Simulation summary

We ran r²SCAN-L on rhombohedral ZrV2C2 [No. 166] and found that its electronic density of states near the Fermi level (within about 0.2 eV) is 0.422 states/eV per atom.
When hcp indium is calculated with hybrid DFT (HSE06), the electronic density of states near the Fermi level (within about 0.2 eV) is 0.420 states/eV per atom and the Fermi velocity averaged over the Fermi surface is 15.48 10⁵ m/s.
We ran hybrid DFT (HSE06) on hexagonal VTaCN [No. 187] and found that its electronic density of states near the Fermi level (within about 0.2 eV) is 0.421 states/eV per atom and its Fermi velocity averaged over the Fermi surface is 5.733 10⁵ m/s.
When InHgBi2Sb2 [Pm] is calculated with DFT (PBEsol), the electronic density of states near the Fermi level (within about 0.2 eV) is 0.491 states/eV per atom, the Hill shear modulus is 12.25 GPa, the Young's modulus E in the Hill approximation is 33.51 GPa, the ν_H is 0.367, the longitudinal sound velocity v_l (polycrystalline) is 2.519 km s⁻¹ and the v_t (polycrystal) is 1.153 km s⁻¹.
When Y2Co2Te [P-6m2] is calculated with DFT (LDA), the electronic density of states near the Fermi level (within about 0.2 eV) is 0.850 states/eV per atom, the spin polarisation near the Fermi level is -42.52 % and the maximum local spin moment is 0.302 μB.
When TiNbGeC [P-6m2] is calculated with hybrid DFT (HSE06), the electronic density of states near the Fermi level (within about 0.2 eV) is 0.487 states/eV per atom.
We ran DFT (PBEsol) on orthorhombic TaIr [No. 62] and found that its electronic density of states near the Fermi level (within about 0.2 eV) is 0.558 states/eV per atom, its Hill shear modulus is 96.09 GPa, its Young's modulus E in the Hill approximation is 257.0 GPa, its energy relative to the P4/mmm phase is 33.69 meV/atom, its ν_H is 0.337 and its longitudinal sound velocity v_l (polycrystalline) is 4.481 km s⁻¹.
When tetragonal Zn3SnSeTe3 [No. 123] is calculated with DFT (LDA), the electronic density of states near the Fermi level (within about 0.2 eV) is 0.244 states/eV per atom.
When tetragonal YMn2Ga2C [No. 123] is calculated with hybrid DFT (HSE06), the electronic density of states near the Fermi level (within about 0.2 eV) is 0.325 states/eV per atom, the spin polarisation near the Fermi level is -9.20 %, the Hill shear modulus is 71.44 GPa, the Young's modulus E in the Hill approximation is 173.0 GPa, the elastic constant C11 is 210.1 GPa and the elastic constant C12 is 47.64 GPa.
We ran DFT (r2SCAN) on Hg2Pb2AsP2Sb [C2] (on the lattice of Cd2Pb2AsP2Sb) and found that its electronic density of states near the Fermi level (within about 0.2 eV) is 0.091 states/eV per atom.
We ran DFT (PBEsol) on hexagonal TiRhAl [No. 194] and found that its electronic density of states near the Fermi level (within about 0.2 eV) is 0.693 states/eV per atom, its Hill shear modulus is 54.38 GPa, its Young's modulus E in the Hill approximation is 147.7 GPa, its elastic constant C11 is 297.4 GPa, its elastic constant C12 is 148.4 GPa and its elastic constant C13 is 95.86 GPa.
When A15 Nb3Si (+3% (001) biaxial strain, out-of-plane dimension fixed) is calculated with hybrid DFT (HSE06), the electronic density of states near the Fermi level (within about 0.2 eV) is 0.932 states/eV per atom.
When TiAs [P63/mmc] (+4.5% uniaxial strain along [11-20]) is calculated with hybrid DFT (HSE06), the electronic density of states near the Fermi level (within about 0.2 eV) is 0.328 states/eV per atom, the ΔE vs. the undeformed cell is 14.51 meV/atom and the uniaxial stress (+ tensile, − compressive) is 6.567 GPa.
We ran DFT (PBEsol) on orthorhombic La2ZrScGe2 [No. 71] (at a pressure of 4 GPa) and found that its electronic density of states near the Fermi level (within about 0.2 eV) is 1.262 states/eV per atom.
When LaAg2Al2 [I4/mmm] (+3% uniaxial strain along [110]) is calculated with rev-vdW-DF2, the electronic density of states near the Fermi level (within about 0.2 eV) is 0.548 states/eV per atom, the ΔE vs. the undeformed cell is 3.706 meV/atom and the uniaxial stress (+ tensile, − compressive) is 1.791 GPa.
When tetragonal ScPd5Sb [No. 123] (same cell size and shape as ScPd5As) is calculated with DFT (LDA), the electronic density of states near the Fermi level (within about 0.2 eV) is 0.172 states/eV per atom.
When cubic MgRhSb [No. 216] is calculated with hybrid DFT (HSE06), the electronic density of states near the Fermi level (within about 0.2 eV) is 0.460 states/eV per atom and the Fermi velocity averaged over the Fermi surface is 9.154 10⁵ m/s.
We ran DFT (PBEsol) on Y2ZrAl6 [P6/mmm] (on the lattice of Sc2ZrAl6) and found that its electronic density of states near the Fermi level (within about 0.2 eV) is 0.308 states/eV per atom.
When orthorhombic HgSnSe [No. 67] is calculated with LDA (VWN), the electronic density of states near the Fermi level (within about 0.2 eV) is 0.133 states/eV per atom.
When B20 PtAl is calculated with r²SCAN+rVV10, the electronic density of states near the Fermi level (within about 0.2 eV) is 0.193 states/eV per atom.
We ran AM05 on tetragonal TiNbAs [No. 129] (same cell size and shape as ScNbAs) and found that its electronic density of states near the Fermi level (within about 0.2 eV) is 0.792 states/eV per atom.
When orthorhombic Sr2MnO3 [No. 71] (uniaxial strain ∥ [010]: +1%) is calculated with hybrid DFT (HSE06), the electronic density of states near the Fermi level (within about 0.2 eV) is 0.078 states/eV per atom, the spin polarisation near the Fermi level is -3.94 %, the ΔE vs. the undeformed cell is 0.862 meV/atom and the uniaxial stress (+ tensile, − compressive) is 1.884 GPa.
When SrMgPt2Si2 [P-3m1] is calculated with r²SCAN+SOC, the electronic density of states near the Fermi level (within about 0.2 eV) is 0.355 states/eV per atom.
We ran WC on L12 PtNi3 (+1.5% (001) biaxial strain) and found that its electronic density of states near the Fermi level (within about 0.2 eV) is 1.645 states/eV per atom, its Fermi velocity averaged over the Fermi surface is 2.529 10⁵ m/s, its spin polarisation near the Fermi level is -64.09 % and its maximum local spin moment is 0.734 μB.